Calculated properties

crystal	space group	case	theory	remark	change in the relaxed work of separation per Se atom (its segregation energy from the crystal to the new surface, negative if it embrittles) [eV]	relative change in the relaxed work of separation (from the pure crystal's) [%]
Mo	Im-3m	cleavage through a sheet of Se on Mo sites in the (100) plane, 2.52 Se per nm² or 1 per 4 primitive cells of the plane, neutral cell, cut between atomic planes 1.58 Å apart	RPBE on rescaled r²SCAN geometries	the same calculation in r2SCAN missed its lab check; may be of another magnetic state	-2.92	-19.5